Calculated properties

| formula | space group | case | theory | remark | work function [eV] |
|---|---|---|---|---|---|
| pseudomorphic Cu bilayer on the Ru(0001) surface | - | - | r2SCAN+rVV10 | the added element's arrangement is assumed | 4.55 |
| Cu(100) with 25% of its top-layer atoms replaced by Cr | - | - | RPBE | the added element's arrangement is assumed | 4.14 |
| HfSi | Pnma | (101) surface, outer planes as cut: Hf/Si/Si/Si at depths of 0.0/0.1/0.4/1.2 Å, axes: 6.9 × 3.8 × 5.2 Å | optB88-vdW//rev-vdW-DF2 | not checked against measurements | 4.30 |